Computed values

DFT (r2SCAN) run on sapphire (Al2O3), Sb-for-Al substitution, total spin moment of 1 μB in the -3 charge state and 0 μB in the -4 charge state, with a metastable structure in the -4 charge state (remark: one charge is never the lowest (negative U); an unsure charge correction; one charge would lose its carrier to a band; such values missed their lab check) finished: relaxation energy in charge state -3, from the equilibrium geometry of charge state -4 = 1.58 eV, mean number of phonons emitted (Huang–Rhys factor) on relaxing in charge state -3 from the charge -4 geometry = 37, effective phonon frequency ħΩ for charge state -3 in the -3/-4 configuration coordinate diagram = 36 meV, relaxation energy in charge state -4, from the equilibrium geometry of charge state -3 = 1.50 eV, mean number of phonons emitted (Huang–Rhys factor) on relaxing in charge state -4 from the charge -3 geometry = 32, effective phonon frequency ħΩ for charge state -4 in the -3/-4 configuration coordinate diagram = 38 meV
hybrid DFT (HSE06) run on hexagonal GaN, As-for-Ga substitution, total magnetic moment 1 μB for q = +1 and 0 μB for q = 0 (remark: one charge is never the lowest (negative U); such values missed their lab check) finished: relaxation energy in charge state +1, from the equilibrium geometry of charge state 0 = 1.33 eV, relaxation energy in charge state 0, from the equilibrium geometry of charge state +1 = 0.99 eV
DD-r2SCAN run on monoclinic HfO2 (space group P21/c), N on O's site next to interstitial H, on the O site with 3 Hf neighbours at a mean 2.08 Å, net spin 1 μB at charge +3 and 0 μB at charge +2, in a metastable form at charge +3 (remark: it has rearranged away from the named sites; one charge is never the lowest (negative U); the pair isn't bound at some charges; such values missed their lab check) finished: relaxation energy in charge state +3, from the equilibrium geometry of charge state +2 = 1.27 eV, mean number of phonons emitted (Huang–Rhys factor) on relaxing in charge state +3 from the charge +2 geometry = 30, effective phonon frequency ħΩ for charge state +3 in the +3/+2 configuration coordinate diagram = 37 meV, relaxation energy in charge state +2, from the equilibrium geometry of charge state +3 = 1.53 eV, mean number of phonons emitted (Huang–Rhys factor) on relaxing in charge state +2 from the charge +3 geometry = 36, effective phonon frequency ħΩ for charge state +2 in the +3/+2 configuration coordinate diagram = 38 meV
DD-r2SCAN run on InGaZnO4 (space group P2/m, monoclinic), N-for-O substitution, cation-ordered structure, O site coordinated by 3 In + 1 Zn (mean distance 2.12 Å), total magnetic moment 0 μB for q = +5 and 1 μB for q = +4 (remark: it has rearranged away from the named sites; an unsure charge correction; such values missed their lab check) finished: relaxation energy in charge state +5, from the equilibrium geometry of charge state +4 = 1.53 eV, mean number of phonons emitted (Huang–Rhys factor) on relaxing in charge state +5 from the charge +4 geometry = 47, effective phonon frequency ħΩ for charge state +5 in the +5/+4 configuration coordinate diagram = 29 meV, relaxation energy in charge state +4, from the equilibrium geometry of charge state +5 = 1.68 eV, mean number of phonons emitted (Huang–Rhys factor) on relaxing in charge state +4 from the charge +5 geometry = 51, effective phonon frequency ħΩ for charge state +4 in the +5/+4 configuration coordinate diagram = 30 meV
DFT (r2SCAN) run on beta-Si3N4 (space group P63/m, hexagonal), As-for-N substitution, nitrogen site having 3 silicon neighbours, mean distance 1.74 Å, excess of spin-up over spin-down worth 1 μB at charge -1 and 0 μB at charge -2, charge -2 relaxed to a metastable form (remark: one charge is never the lowest (negative U); such values missed their lab check) finished: relaxation energy in charge state -1, from the equilibrium geometry of charge state -2 = 1.86 eV, mean number of phonons emitted (Huang–Rhys factor) on relaxing in charge state -1 from the charge -2 geometry = 40, effective phonon frequency ħΩ for charge state -1 in the -1/-2 configuration coordinate diagram = 43 meV, relaxation energy in charge state -2, from the equilibrium geometry of charge state -1 = 1.34 eV, mean number of phonons emitted (Huang–Rhys factor) on relaxing in charge state -2 from the charge -1 geometry = 25, effective phonon frequency ħΩ for charge state -2 in the -1/-2 configuration coordinate diagram = 49 meV
DD-r2SCAN run on zinc-blende SiGe (space group F-43m, cubic), Pt-for-Si substitution, ordered-alloy cell, N↑ − N↓ equivalent to 1 μB with defect charge +1 and 2 μB with defect charge 0 (remark: the same atoms are lower as another defect; the spin is unsure; such values missed their lab check) finished: relaxation energy in charge state +1, from the equilibrium geometry of charge state 0 = 0.09 eV, mean number of phonons emitted (Huang–Rhys factor) on relaxing in charge state +1 from the charge 0 geometry = 6.1, effective phonon frequency ħΩ for charge state +1 in the +1/0 configuration coordinate diagram = 14 meV, relaxation energy in charge state 0, from the equilibrium geometry of charge state +1 = 0.10 eV, mean number of phonons emitted (Huang–Rhys factor) on relaxing in charge state 0 from the charge +1 geometry = 6.8, effective phonon frequency ħΩ for charge state 0 in the +1/0 configuration coordinate diagram = 15 meV
hybrid DFT (HSE06) run on alpha-quartz SiO2, F interstitial defect neighboring a H interstitial defect, total spin moment of 1 μB in the +1 charge state and 0 μB in the 0 charge state, with a metastable structure in the +1 charge state (remark: one charge would lose its carrier to a band; from an extrapolated curve; such values missed their lab check) finished: relaxation energy in charge state +1, from the equilibrium geometry of charge state 0 = 1.00 eV, mean number of phonons emitted (Huang–Rhys factor) on relaxing in charge state +1 from the charge 0 geometry = 31
DFT (r2SCAN) run on 4H-SiC, Au interstitial defect, total spin moment of 1 μB in the +2 charge state and 0 μB in the +1 charge state, with a metastable structure in the +1 charge state (remark: such values missed their lab check) finished: relaxation energy in charge state +2, from the equilibrium geometry of charge state +1 = 0.28 eV, mean number of phonons emitted (Huang–Rhys factor) on relaxing in charge state +2 from the charge +1 geometry = 7.2, effective phonon frequency ħΩ for charge state +2 in the +2/+1 configuration coordinate diagram = 30 meV, relaxation energy in charge state +1, from the equilibrium geometry of charge state +2 = 0.29 eV, mean number of phonons emitted (Huang–Rhys factor) on relaxing in charge state +1 from the charge +2 geometry = 7.5, effective phonon frequency ħΩ for charge state +1 in the +2/+1 configuration coordinate diagram = 31 meV
DFT (r2SCAN) run on monoclinic ZrO2, Os-for-Zr substitution, total magnetic moment 2 μB for q = 0 and 1 μB for q = -1 (remark: such values missed their lab check) finished: relaxation energy in charge state 0, from the equilibrium geometry of charge state -1 = 0.74 eV, mean number of phonons emitted (Huang–Rhys factor) on relaxing in charge state 0 from the charge -1 geometry = 13, effective phonon frequency ħΩ for charge state 0 in the 0/-1 configuration coordinate diagram = 46 meV, relaxation energy in charge state -1, from the equilibrium geometry of charge state 0 = 0.73 eV, mean number of phonons emitted (Huang–Rhys factor) on relaxing in charge state -1 from the charge 0 geometry = 13, effective phonon frequency ħΩ for charge state -1 in the 0/-1 configuration coordinate diagram = 44 meV
hybrid DFT (HSE06) run on diamond (C), substitutional Be atom, total magnetic moment 2 μB for q = 0 and 1 μB for q = -1 (remark: the spin is unsure; such values missed their lab check) finished: relaxation energy in charge state 0, from the equilibrium geometry of charge state -1 = 0.26 eV, mean number of phonons emitted (Huang–Rhys factor) on relaxing in charge state 0 from the charge -1 geometry = 2.5, effective phonon frequency ħΩ for charge state 0 in the 0/-1 configuration coordinate diagram = 105 meV, relaxation energy in charge state -1, from the equilibrium geometry of charge state 0 = 0.23 eV, mean number of phonons emitted (Huang–Rhys factor) on relaxing in charge state -1 from the charge 0 geometry = 1.9, effective phonon frequency ħΩ for charge state -1 in the 0/-1 configuration coordinate diagram = 120 meV
DD-r2SCAN run on w-AlN, Zn-for-Al substitution, total magnetic moment 1 μB for q = 0 and 0 μB for q = -1 (remark: such values missed their lab check) finished: relaxation energy in charge state 0, from the equilibrium geometry of charge state -1 = 0.68 eV, mean number of phonons emitted (Huang–Rhys factor) on relaxing in charge state 0 from the charge -1 geometry = 16, effective phonon frequency ħΩ for charge state 0 in the 0/-1 configuration coordinate diagram = 35 meV, relaxation energy in charge state -1, from the equilibrium geometry of charge state 0 = 0.89 eV, mean number of phonons emitted (Huang–Rhys factor) on relaxing in charge state -1 from the charge 0 geometry = 17, effective phonon frequency ħΩ for charge state -1 in the 0/-1 configuration coordinate diagram = 44 meV
HISS run on diamond cubic Si (space group Fd-3m, cubic), Te–vacancy pair, total magnetic moment 1 μB for q = +1 and 2 μB for q = 0 (remark: the spin is unsure; such values missed their lab check) finished: relaxation energy in charge state +1, from the equilibrium geometry of charge state 0 = 0.13 eV, mean number of phonons emitted (Huang–Rhys factor) on relaxing in charge state +1 from the charge 0 geometry = 9.3, effective phonon frequency ħΩ for charge state +1 in the +1/0 configuration coordinate diagram = 14 meV, relaxation energy in charge state 0, from the equilibrium geometry of charge state +1 = 0.29 eV, mean number of phonons emitted (Huang–Rhys factor) on relaxing in charge state 0 from the charge +1 geometry = 21, effective phonon frequency ħΩ for charge state 0 in the +1/0 configuration coordinate diagram = 14 meV
DFT (r2SCAN) run on hexagonal La2O3 (space group P-3m1), Zr on La's site, net spin 0 μB at charge +1 and 1 μB at charge 0, in a metastable form at charge +1 (remark: from an extrapolated curve; such values missed their lab check) finished: relaxation energy in charge state 0, from the equilibrium geometry of charge state +1 = 0.76 eV, mean number of phonons emitted (Huang–Rhys factor) on relaxing in charge state 0 from the charge +1 geometry = 23
HISS run on zinc-blende InP (space group F-43m, cubic), Fe-for-In substitution, total magnetic moment 5 μB for q = 0 and 4 μB for q = -1 (remark: this level is far from its measurements; such values missed their lab check) finished: relaxation energy in charge state 0, from the equilibrium geometry of charge state -1 = 0.15 eV, mean number of phonons emitted (Huang–Rhys factor) on relaxing in charge state 0 from the charge -1 geometry = 5.8, effective phonon frequency ħΩ for charge state 0 in the 0/-1 configuration coordinate diagram = 23 meV, relaxation energy in charge state -1, from the equilibrium geometry of charge state 0 = 0.15 eV, mean number of phonons emitted (Huang–Rhys factor) on relaxing in charge state -1 from the charge 0 geometry = 5.8, effective phonon frequency ħΩ for charge state -1 in the 0/-1 configuration coordinate diagram = 23 meV
DD-r2SCAN run on HfZrO4 (space group Pc), vacancy of O, on the O site with 2 Hf + 2 Zr neighbours at a mean 2.19 Å, net spin 1 μB at charge +1 and 0 μB at charge 0, in a metastable form at charge +1 (remark: such values missed their lab check) finished: relaxation energy in charge state +1, from the equilibrium geometry of charge state 0 = 1.00 eV, mean number of phonons emitted (Huang–Rhys factor) on relaxing in charge state +1 from the charge 0 geometry = 30, effective phonon frequency ħΩ for charge state +1 in the +1/0 configuration coordinate diagram = 27 meV, relaxation energy in charge state 0, from the equilibrium geometry of charge state +1 = 0.97 eV, mean number of phonons emitted (Huang–Rhys factor) on relaxing in charge state 0 from the charge +1 geometry = 28, effective phonon frequency ħΩ for charge state 0 in the +1/0 configuration coordinate diagram = 28 meV
hybrid DFT (HSE06) run on monoclinic Ga2O3, Cr-for-Ga substitution, at the Ga site with 6 O neighbors (average distance 2.00 Å), spin moment 2 μB in the +1 charge state and 3 μB in the 0 charge state (remark: such values missed their lab check) finished: relaxation energy in charge state +1, from the equilibrium geometry of charge state 0 = 0.92 eV, mean number of phonons emitted (Huang–Rhys factor) on relaxing in charge state +1 from the charge 0 geometry = 15, effective phonon frequency ħΩ for charge state +1 in the +1/0 configuration coordinate diagram = 56 meV, relaxation energy in charge state 0, from the equilibrium geometry of charge state +1 = 0.97 eV, mean number of phonons emitted (Huang–Rhys factor) on relaxing in charge state 0 from the charge +1 geometry = 16, effective phonon frequency ħΩ for charge state 0 in the +1/0 configuration coordinate diagram = 56 meV
DD-RSH-CAM run on GeSi3 (space group P-4m2, tetragonal), Rh-for-Si substitution, chemically ordered alloy, 1c position with a first shell of 4 Si at a mean radius of 2.36 Å (remark: a charge may not be stable; unreliable, as a larger cell changes the relaxation energy greatly; this method missed its lab check on levels) finished: relaxation energy for electron capture in charge state +1 = 0.20 eV, mean phonon energy Eph for capture of an electron by the +1 charge state = 27 meV
DFT (r2SCAN) run on wurtzite ZnO (space group P63mc, hexagonal), missing O atom neighboring a H interstitial defect, total spin moment of 0 μB in the +3 charge state and 1 μB in the +2 charge state, with a metastable structure in the +2 charge state (remark: one charge is never the lowest (negative U); the pair isn't bound at some charges; from an extrapolated curve; such values missed their lab check) finished: relaxation energy in charge state +2, from the equilibrium geometry of charge state +3 = 0.70 eV, mean number of phonons emitted (Huang–Rhys factor) on relaxing in charge state +2 from the charge +3 geometry = 43
DD-r2SCAN run on c-In2O3, Bi-for-In substitution, indium site having 6 oxygen neighbours, mean distance 2.19 Å, excess of spin-up over spin-down worth 0 μB at charge +2 and 1 μB at charge +1, charge +2 relaxed to a metastable form (remark: from an extrapolated curve; such values missed their lab check) finished: relaxation energy in charge state +1, from the equilibrium geometry of charge state +2 = 1.00 eV, mean number of phonons emitted (Huang–Rhys factor) on relaxing in charge state +1 from the charge +2 geometry = 19
DFT (r2SCAN) run on zinc-blende GaAs (space group F-43m, cubic), Pt-for-Ga substitution, total magnetic moment 1 μB for q = 0 and 0 μB for q = -1 (remark: the spin is unsure; a lower electronic state was found; such values missed their lab check) finished: relaxation energy in charge state 0, from the equilibrium geometry of charge state -1 = 0.16 eV, mean number of phonons emitted (Huang–Rhys factor) on relaxing in charge state 0 from the charge -1 geometry = 15, effective phonon frequency ħΩ for charge state 0 in the 0/-1 configuration coordinate diagram = 10 meV, relaxation energy in charge state -1, from the equilibrium geometry of charge state 0 = 0.14 eV, mean number of phonons emitted (Huang–Rhys factor) on relaxing in charge state -1 from the charge 0 geometry = 14, effective phonon frequency ħΩ for charge state -1 in the 0/-1 configuration coordinate diagram = 9 meV